product complex of the gas-phase protolysis Ir(Me-amd)(CO)2 + HI → IrI(CO)2 + HMe-amd, singlet; HMe-amd: N,N'-dimethylacetamidine, Me-amd: N,N'-dimethylacetamidinate; ωB97X-D3(BJ); H–N separation for the bond created by the reaction 1.01 angstrom; Mayer bond order (MBO) of the H–N bond created during the reaction 0.93
pre-reactive complex of the gas-phase protonolysis reaction Ta(N(CH3)2)5 + H2O2 -> Ta(N(CH3)2)4(OOH) + HN(CH3)2, singlet; ωB97X-D3(BJ); H–N separation for the bond created by the reaction 1.73 angstrom; Mayer bond order (MBO) of the H–N bond created during the reaction 0.10
reactant complex of the gas-phase reaction Mo(MeCp)(CO)(NO) + SiH3NHSiH3 → MoH(N(SiH3)2)(MeCp)(CO)(NO), singlet; second reactant: a molecular model of an imide bridge; surface modeled: silicon nitride; ωB97X-D3(BJ); hydrogen–nitrogen distance for the bond that the reaction cleaves 1.01 angstrom; H-N MBO (bond broken on reaction) 0.91; Mo–H separation for the bond created by the reaction 4.43 angstrom; Mayer bond order (MBO) of the Mo–H bond created during the reaction 0.00; Mo–N separation for the bond created by the reaction 3.55 angstrom; Mayer bond order (MBO) of the Mo–N bond created during the reaction 0.00
transition state of the gas-phase protolysis SiH(N(CH3)2)3 + HBr → SiHBr(N(CH3)2)2 + HN(CH3)2, singlet path, step 2 of 2; ωB97X-D3(BJ); H–N separation for the bond created by the reaction 1.02 angstrom; Mayer bond order (MBO) of the H–N bond created during the reaction 0.90